We ran a dielectric-dependent hybrid + SOC on the interface of Pb0.5Ca0.5TiO3 with BaTi0.5Zr0.5O3 grown on CaHfO3(001) (remark: this method failed a lab check: barrier for electrons) and found that its conduction band offset ΔEc (positive if lower in Pb0.5Ca0.5TiO3) is 0.445 eV.
We ran HSE06 + SOC on GaAs/In0.0625Al0.9375As0.75P0.25 on GaAs(001) and found that its conduction band offset ΔEc (positive if lower in GaAs) is 0.036 eV, its valence band offset ΔEv (positive if lower in In0.0625Al0.9375As0.75P0.25) is 0.625 eV, its calculated bandgap of GaAs is 1.304 eV and its calculated bandgap of In0.0625Al0.9375As0.75P0.25 is 1.965 eV.